Calculated properties

LDA predicts that orthorhombic ordered W0.75Mo0.25Ta2 in Immm, no. 71 (at 8 GPa) has a density of states within about 0.4 eV of the Fermi level of 0.920 states/eV per atom.
r²SCAN predicts that tetragonal YZr2Pt3 in P4/mmm, no. 123 has a density of states within about 0.4 eV of the Fermi level of 0.748 states/eV per atom and a highest zone-centre vibration of the computed cell of 203.3 cm⁻¹.
HSE12s gives Ta8AlGaGe2 in P422 a density of states within about 0.4 eV of the Fermi level of 0.449 states/eV per atom.
OFR2 gives monoclinic Sc6As2PSe3 in C2/m, no. 12 a density of states within about 0.4 eV of the Fermi level of 0.405 states/eV per atom.